With DFT (r2SCAN), we obtain for a neutral Bi vacancy (site 3 of 3) in Sc3Bi2Se (C2/m) (36-atom cell, from the pure elements) a formation enthalpy of 2.83 eV.

With rVV10, we obtain for the Nb_Hf defect in HfZr₂SnSe₈ (P3̄m1) (1-in-4 replacement) (remark: doubtful) a M_tot per cell of 1 μB.

Calculations on WReSe4 (Pmmn) with optB86b-vdW (remark: doubtful: it includes the strain energy of another functional's geometry) yield a formation energy per atom of -0.33 eV atom⁻¹.

Calculations on Ti₆Ga₂P (P6̄2m) with hybrid DFT (HSE06) yield a mean density of states in a window of roughly ±0.4 eV centred on E_F of 0.609 states/eV per atom.

With SevenNet-l3i5 (machine-learned potential), we obtain for VCoPtPd (I4̄m2) a lowest ω_opt(Γ) (< 0 if imaginary) of 102.2 1/cm.

With DFT (r2SCAN), we obtain for the (100) surface of AgHg2AlS4 (I-42m) (14.4 Å film) an ionization potential of 6.52 eV.

Calculations on a (010)-oriented ordered TiNiGe₀.₅Si₀.₅ surface (Pmc2₁) (14.0 Å thin film) with BEEF-vdW yield a work function φ of 4.07 eV.

With MACE-MPA-0 (machine-learned potential), we obtain for HfLiAu₃Hg (Cm) a V/N of 18.6 Å3/atom.